Simulation summary

the reactant complex of the gas-phase ligand exchange TaH2(CH3)Cl2 + AlH3 → TaH3Cl2 + AlH2(CH3), singlet by r2SCAN-D4//ωB97X-D3(BJ) (remark: not checked against measurements) → enthalpy at 298 K relative to the separated reactants -148.2 kJ/mol
pre-reaction complex for the gas-phase abstraction reaction Ga(C2H5)3 + Cl → Ga(C2H4)(C2H5)2 + HCl, doublet by PW6B95-D3(BJ)//ωB97X-D3(BJ) (remark: not checked against measurements) → enthalpy at 298 K relative to the separated reactants -214.4 kJ/mol
gas-phase Nb(C2H5)F4 + Zn(C2H5)2 ligand-exchange product complex before dissociation into Nb(C2H5)2F3 and Zn(C2H5)F, singlet by PBE0-D3(BJ)//ωB97X-D3(BJ) (remark: not checked against measurements) → enthalpy at 298 K relative to the separated reactants -29.2 kJ/mol
complex between the products Ta(CH3O)4Cl and CH3OH of the gas-phase Ta(CH3O)5 + HCl protolysis, singlet by r2SCAN-D4//ωB97X-D3(BJ) (remark: not checked against measurements) → enthalpy at 298 K relative to the separated reactants -99.0 kJ/mol
ligand-exchange intermediate for ReF6(g) + AlH(CH3)2(g) → ReHF5(g) + Al(CH3)2F(g), doublet, with both the old and the new bonds by PW6B95-D3(BJ)//ωB97X-D3(BJ) (remark: not checked against measurements; strong spin-orbit coupling is left out) → enthalpy at 298 K relative to the separated reactants -143.1 kJ/mol
the product complex of the gas-phase ligand exchange Ni(CH2CHCH2)2 + GeH4 → NiH(CH2CHCH2) + GeH3CH2CHCH2, singlet by ωB97M-V//ωB97X-D3(BJ) (remark: not checked against measurements) → enthalpy at 298 K relative to the separated reactants 5.2 kJ/mol
ligand-exchange intermediate for VOCl3(g) + AlI3(g) → VOCl2I(g) + AlClI2(g), singlet, with both the old and the new bonds by PBE0-D3(BJ)//ωB97X-D3(BJ) (remark: not checked against measurements) → enthalpy at 298 K relative to the separated reactants -45.6 kJ/mol
product complex of the gas-phase protolysis Sc(acac)3 + HI → Sc(acac)2I + Hacac, singlet; Hacac: acetylacetone (enol), acac: acetylacetonate by r2SCAN-D4//ωB97X-D3(BJ) (remark: not checked against measurements) → enthalpy at 298 K relative to the separated reactants -37.2 kJ/mol
reactant complex of the gas-phase ligand exchange Sb(N(CH3)2)3 + BH3 → SbH(N(CH3)2)2 + BH2N(CH3)2, singlet by r2SCAN-D4//ωB97X-D3(BJ) (remark: not checked against measurements) → enthalpy at 298 K relative to the separated reactants -161.0 kJ/mol
pre-reactive complex for the oxidative addition reaction IrH(CO)3 + CH3CH2I → IrH(C2H5)I(CO)3 in the gas phase, singlet by ωB97M-V//ωB97X-D3(BJ) (remark: not checked against measurements) → enthalpy at 298 K relative to the separated reactants -35.3 kJ/mol
association complex formed by RuH2Cl2 and AlH3 in the gas phase before they exchange ligands to yield RuH3Cl and AlH2Cl, triplet by PW6B95-D3(BJ)//ωB97X-D3(BJ) (remark: not checked against measurements) → enthalpy at 298 K relative to the separated reactants -86.1 kJ/mol
reactant complex of the gas-phase abstraction Rh(MeCp)(chd) + CH3 → Rh(cyclo[CH2CHCHCHCHCH])(MeCp) + CH4, doublet; chd: 1,3-cyclohexadiene by PW6B95-D3(BJ)//ωB97X-D3(BJ) (remark: not checked against measurements) → enthalpy at 298 K relative to the separated reactants -28.1 kJ/mol
gas-phase TaH(CH3)3Cl + AlH3 ligand-exchange product complex before dissociation into TaH2(CH3)3 and AlH2Cl, singlet by PBE0-D3(BJ)//ωB97X-D3(BJ) (remark: not checked against measurements) → enthalpy at 298 K relative to the separated reactants -183.6 kJ/mol
product complex of the gas-phase abstraction Al(N(CH3)2)3 + O → Al(CH3NCH2)(N(CH3)2)2 + OH, triplet by r2SCAN-D4//ωB97X-D3(BJ) (remark: not checked against measurements) → enthalpy at 298 K relative to the separated reactants -403.4 kJ/mol
an intermediate of the gas-phase ligand exchange TiI4 + Ga(CH3)3 → Ti(CH3)I3 + Ga(CH3)2I, singlet, with both the old and the new bonds by ωB97M-V//ωB97X-D3(BJ) (remark: not checked against measurements) → enthalpy at 298 K relative to the separated reactants 4.6 kJ/mol
the reactant complex of the gas-phase oxidative addition Rh(Me-amd)(CO)2 + HBr → RhH(Me-amd)Br(CO)2, singlet; Me-amd: N,N'-dimethylacetamidinate by PW6B95-D3(BJ)//ωB97X-D3(BJ) (remark: not checked against measurements) → enthalpy at 298 K relative to the separated reactants -32.0 kJ/mol